Simulation summary

| Crystal | Symmetry | System | Functional | Calculated electronic band gap [eV] |
|---|---|---|---|---|
| NiScP(0 0 1) slab | Pnma | film thickness 7.0 Å | HSE06 | 0.00 |